Ba1 Ge1 Li2 Se4 (I4̄2m) was studied in r2SCAN+D3(BJ)-ATM, where its bulk modulus B_0 equals 38 GPa.
Within PBEsol, the (010) facet of monoclinic hafnium oxide (10.3 Å thick) (remark: doubtful: the cell's symmetry or starting geometry may have kept it from a lower structure) is found to have an ionization potential of 3.63 eV.